{"compound": "triclinic W4Se3S3Te2", "space_group": "P1, #1", "method": "LDA", "electron effective mass [m0]": 0.51}
{"compound": "rhombohedral Sr2SCl2", "space_group": "R-3m, #166", "method": "r²SCAN+D3(BJ)", "electron effective mass [m0]": 0.70}
{"compound": "cubic CaZn3O4", "space_group": "P-43m, #215", "method": "HLE17", "electron effective mass [m0]": 0.35}
{"compound": "rhombohedral Pb2Zn5S5Te2", "space_group": "R3m, #160", "method": "HSE06", "electron effective mass [m0]": 0.81}
{"compound": "rhombohedral CsSbSTe", "space_group": "R3m, #160", "method": "HSE06", "electron effective mass [m0]": 0.18}
{"compound": "GaAlBP3", "space_group": "C2221", "method": "r2SCAN", "electron effective mass [m0]": 0.36}
{"compound": "monoclinic Mg5HgO6", "space_group": "P2/m, #10", "method": "mBJ", "electron effective mass [m0]": 0.46}
{"compound": "PbB2SnO6", "space_group": "R-3", "method": "r2SCAN", "electron effective mass [m0]": 0.52}